First-principles data

WC run on Li2Zn2AsP (P-4m2) (remark: doubtful: it includes the strain energy of another functional's geometry) finished: excess enthalpy over a mechanical mixture of F-43m LiZnP and F-43m LiZnAs = 4.620 meV/atom
DFT-r2SCAN run on ordered LiZnAs0.75P0.25 (P-43m) (remark: doubtful: it includes the strain energy of another functional's geometry) finished: excess enthalpy over a mechanical mixture of F-43m LiZnP and F-43m LiZnAs = 3.460 meV/atom